formula & space group & case & theory & remark & result & experimental value \\
\hline
Ge & - & substitutional sulfur (S_Ge), ground-state configuration in each charge state & HSE06 & - & (2+/+) double donor level above the valence band 0.23 eV; ∂(ε(+2/+1) − E_VBM)/∂P 8 meV/GPa; shift per unit pressure of the (+2/+1) trap depth measured from the conduction band edge, EC − ET 43 meV/GPa & Ge (Fd-3m): defect level below the conduction band = 280 meV (for S, double donor, neutral state D0 (0/+), substitutional) \\
Si & - & nickel interstitial adjacent to substitutional aluminum (Ni_i–Al_Si), total magnetic moment 1 μB for q = 0 and 0 μB for q = -1 & HISS & this method missed its lab check & (0/−) acceptor level above the valence band 1.00 eV; (0/−) acceptor level below the conduction band 0.43 eV & - \\
ordered Hf0.5Zr0.5O2 & Pc & zirconium monovacancy adjacent to an oxygen monovacancy (V_Zr–V_O), at an O site coordinated by 2 Hf and 1 Zr (mean distance 2.11 Å), magnetic moment 0 μB in charge state +2 and 1 μB in charge state +1, metastable configuration in charge state +2 & HISS & a lower electronic state was found; the host itself traps this carrier about as well; this method missed its lab check & (2+/+) double donor level above the valence band 0.24 eV; (2+/+) double donor level below the conduction band 6.25 eV & - \\
luzonite Ga0.75Al0.25As & P-43m & fluorine interstitial (F_i), ordered phase of the alloy & r2SCAN with HSE06 band edges & a lower state may be missing & (+/−) transition level above the valence band 0.17 eV; (+/−) transition level below the conduction band 1.51 eV & - \\
ZrSiO4 & I41/amd & rhodium-for-silicon substitution (Rh_Si) & DD-RSH-CAM & less sure for a partly filled d or f shell & (+/0) donor level above the valence band 2.37 eV; (+/0) donor level below the conduction band 5.63 eV; (0/−) acceptor level above the valence band 3.92 eV; (0/−) acceptor level below the conduction band 4.08 eV; (−/2−) double acceptor level above the valence band 4.80 eV; (−/2−) double acceptor level below the conduction band 3.20 eV & - \\
rhombohedral Bi2Te3 & R-3m & interstitial Ru & G0W0@r2SCAN + r2SCAN+rVV10 relaxation energies & a lower state may be missing; spin-orbit coupling matters here, and is left out; less sure for a partly filled d or f shell; a charge may not be stable; not converged with the cell's size; not checked against measurements & (2+/+) double donor level above the valence band 0.61 eV & - \\
4H-SiC & P63mc & C on Si's site next to F on C's site, on the hexagonal site of Si and the quasi-cubic site of C, net spin 1 μB at charge +2 and 0 μB at charge +1 & r2SCAN & may be a broken-symmetry spin state; this method missed its lab check & (2+/+) double donor level above the valence band 1.32 eV; (2+/+) double donor level below the conduction band 1.28 eV & - \\
GaN & - & nitrogen monovacancy adjacent to an iron-for-gallium substitution (V_N–Fe_Ga), total magnetic moment 4 μB for q = 0 and 3 μB for q = -1 & HISS & this method missed its lab check & (0/−) acceptor level above the valence band 3.33 eV; (0/−) acceptor level below the conduction band 0.73 eV & - \\
ordered Mg0.5Zn0.5Se & P-4m2 & hafnium-for-magnesium substitution (Hf_Mg), ordered phase of the alloy & DD-RSH-CAM & spin-orbit coupling matters here, and is left out; less sure for a partly filled d or f shell; a charge may not be stable & (+/0) donor level above the valence band 3.48 eV; (+/0) donor level below the conduction band 0.27 eV; (0/−) acceptor level above the valence band 3.60 eV; (0/−) acceptor level below the conduction band 0.16 eV & - \\
α-Al2O3 & - & carbon-for-oxygen substitution (C_O), total magnetic moment 2 μB for q = 0 and 1 μB for q = -1 & HSE06 & - & (0/−) acceptor level above the valence band 3.74 eV; (0/−) acceptor level below the conduction band 4.37 eV & - \\
sphalerite (ZnS) & - & platinum interstitial (Pt_i) & HSE06 & a lower state may be missing; spin-orbit coupling matters here, and is left out; less sure for a partly filled d or f shell; a charge may not be stable; the host's gap may be too narrow; this method missed its lab check & (2+/+) double donor level above the valence band 0.58 eV; (2+/+) double donor level below the conduction band 2.79 eV; (+/0) donor level above the valence band 0.78 eV; (+/0) donor level below the conduction band 2.60 eV & - \\
monoclinic HfO2 & P21/c & C on O's site next to La on Hf's site, on the O site with 3 Hf neighbours at a mean 2.08 Å, net spin 2 μB at charge +1 and 1 μB at charge 0, in a metastable form at charge 0 & DD-r2SCAN & it has rearranged away from the named sites; one charge is never the lowest (negative U) & (+/0) donor level above the valence band 3.57 eV; (+/0) donor level below the conduction band 3.01 eV & - \\
AlN & - & silver-for-aluminum substitution (Ag_Al), total magnetic moment 2 μB for q = 0 and 1 μB for q = -1 & HISS & this method missed its lab check & (0/−) acceptor level above the valence band 2.06 eV; (0/−) acceptor level below the conduction band 4.55 eV & - \\
ordered Mg0.25Zn0.75Se & P-43m & palladium-for-magnesium substitution (Pd_Mg), ordered phase of the alloy & HSE06 & less sure for a partly filled d or f shell; the host's gap may be too narrow & (+/0) donor level above the valence band 0.56 eV; (+/0) donor level below the conduction band 2.08 eV; (0/−) acceptor level above the valence band 1.43 eV; (0/−) acceptor level below the conduction band 1.21 eV & - \\
InGaZnO4 & P2/m & N on O's site next to Zn on Ga's site, with its cations ordered, on the O site with 2 Ga + 2 Zn neighbours at a mean 2.03 Å, net spin 1 μB at charge -1 and 0 μB at charge -2 & HISS & the pair isn't bound at some charges; this method missed its lab check & (−/2−) double acceptor level above the valence band 3.33 eV; (−/2−) double acceptor level below the conduction band 0.71 eV & - \\
zircon-type HfSiO4 & - & tin-for-hafnium substitution (Sn_Hf), total magnetic moment 0 μB for q = 0 and 1 μB for q = -1 & r2SCAN & one charge is never the lowest (negative U); this method missed its lab check & (0/−) acceptor level above the valence band 4.42 eV; (0/−) acceptor level below the conduction band 1.57 eV & - \\
Dy2O3 & Ia-3 & silver interstitial (Ag_i) & DD-RSH-CAM & a lower state may be missing; the carriers may be the host's own; less sure for a partly filled d or f shell; the host's gap may be too wide; this method missed its lab check & (2+/+) double donor level above the valence band 1.53 eV; (2+/+) double donor level below the conduction band 5.20 eV & - \\
normal spinel MgAl2O4 & - & palladium interstitial (Pd_i) & HSE06 & a lower state may be missing; the guest may have taken a host atom's site; less sure for a partly filled d or f shell; the host's gap may be too narrow; this method missed its lab check & (4+/3+) transition level above the valence band 1.14 eV; (4+/3+) transition level below the conduction band 6.04 eV & - \\
monoclinic ZrO2 & - & hydrogen interstitial adjacent to an yttrium-for-zirconium substitution (H_i–Y_Zr), ground-state configuration in each charge state & DD-r2SCAN & the pair may not be bound; not checked against measurements & (0/2−) transition level above the valence band 4.65 eV; ∂(ε(0/-2) − E_VBM)/∂P 30 meV/GPa; shift per unit pressure of the (0/-2) trap depth measured from the conduction band edge, EC − ET -28 meV/GPa & - \\
Si2CN4 & Aea2 & Sc on Si's site & r2SCAN with HSE06 band edges + a polaron self-interaction correction & less sure for a partly filled d or f shell; the host's gap may be too narrow; this method missed its lab check & (0/−) acceptor level above the valence band 1.35 eV; (0/−) acceptor level below the conduction band 4.42 eV & - \\
wurtzite InN & P63mc & Nb on In's site & DD-RSH-CAM + a hydrogenic model with r2SCAN's band mass & an unsure finite-size correction; less sure for a partly filled d or f shell; this method missed its lab check & (2+/+) double donor level above the valence band 0.66 eV; (2+/+) double donor level below the conduction band 0.02 eV; (+/0) donor level above the valence band 0.68 eV; (+/0) donor level below the conduction band 0.00 eV & - \\
2H-MoSe2 & P63/mmc & vanadium-for-molybdenum substitution & HSE06 & not converged with the cell's size; less sure for a partly filled d or f shell; this method missed its lab check & (0/−) acceptor level above the valence band 0.25 eV; (0/−) acceptor level below the conduction band 1.16 eV & - \\
an extra Ir atom in organosilicate glass (SiCOH) with CH2 as a quarter of its bridges & - & mean over cells' lowest sites & r2SCAN+rVV10 on r2SCAN geometries & not checked against measurements; the glass is a bond-switching model & (+/0) donor level above the valence band 2.10 eV; (0/−) acceptor level above the valence band 3.20 eV & - \\
Bi3SbTe6 & R-3m & Br on Te's site, an ordered alloy, on the 3a site with 6 Bi neighbours at a mean 3.26 Å & DD-RSH-CAM + a hydrogenic model with r2SCAN's band mass & spin-orbit coupling matters here, and is left out; this method missed its lab check & (+/0) donor level above the valence band 0.56 eV; (+/0) donor level below the conduction band 0.00 eV & - \\
α-Ga2O3 & - & rhodium-for-gallium substitution (Rh_Ga) & DD-RSH-CAM & less sure for a partly filled d or f shell; the host's gap may be too wide & (2+/+) double donor level above the valence band 1.31 eV; (2+/+) double donor level below the conduction band 4.58 eV; (+/0) donor level above the valence band 2.24 eV; (+/0) donor level below the conduction band 3.65 eV; (0/−) acceptor level above the valence band 5.49 eV; (0/−) acceptor level below the conduction band 0.41 eV & - \\
rhombohedral perovskite LaAlO3 & - & titanium-for-aluminum substitution (Ti_Al) & HSE06 & less sure for a partly filled d or f shell; r2SCAN misplaces the host's 4f levels; a charge may not be stable; the host's gap may be too narrow; this method missed its lab check & (0/−) acceptor level above the valence band 5.42 eV; (0/−) acceptor level below the conduction band 0.06 eV & - \\
C & Fd-3m & substitutional tungsten (W_C), total magnetic moment 0 μB for q = -2 and 1 μB for q = -3 & DD-r2SCAN & an unsure charge correction & (2−/3−) triple acceptor level above the valence band 5.28 eV; (2−/3−) triple acceptor level below the conduction band 0.30 eV & - \\
CuAu-I ordered In0.5Ga0.5As & P-4m2 & palladium-for-gallium substitution (Pd_Ga), total magnetic moment 1 μB for q = 0 and 0 μB for q = -1 & HISS & this method missed its lab check & (0/−) acceptor level above the valence band 0.44 eV; (0/−) acceptor level below the conduction band 0.51 eV & - \\
WO3 & P21/c & scandium-for-tungsten substitution (Sc_W) & r2SCAN with HSE06 band edges & less sure for a partly filled d or f shell; a charge may not be stable; the host's gap is unsure & (2+/+) double donor level above the valence band 0.90 eV; (2+/+) double donor level below the conduction band 2.21 eV; (+/0) donor level above the valence band 1.02 eV; (+/0) donor level below the conduction band 2.09 eV & - \\
ordered In0.25Al0.75As & P-43m & molybdenum interstitial (Mo_i), ordered phase of the alloy & DD-RSH-CAM & a lower state may be missing; less sure for a partly filled d or f shell; a charge may not be stable; this method missed its lab check & (3+/2+) triple donor level above the valence band 0.10 eV; (3+/2+) triple donor level below the conduction band 2.16 eV & - \\
α-TeO2 & - & manganese-for-tellurium substitution (Mn_Te) & r2SCAN with HSE06 band edges & less sure for a partly filled d or f shell; the host's gap may be too narrow; this method missed its lab check & (3+/2+) triple donor level above the valence band 0.64 eV; (3+/2+) triple donor level below the conduction band 3.52 eV; (2+/0) transition level above the valence band 0.65 eV; (2+/0) transition level below the conduction band 3.51 eV; (0/−) acceptor level above the valence band 1.53 eV; (0/−) acceptor level below the conduction band 2.64 eV & - \\
YAG (Y3Al5O12) & Ia-3d & Pd on Y's site & HSE06 & less sure for a partly filled d or f shell; the carriers may be the host's own; a charge may not be stable; the host's gap may be too narrow & (2+/+) double donor level above the valence band 0.43 eV; (2+/+) double donor level below the conduction band 5.86 eV; (2−/3−) triple acceptor level above the valence band 5.86 eV; (2−/3−) triple acceptor level below the conduction band 0.42 eV & - \\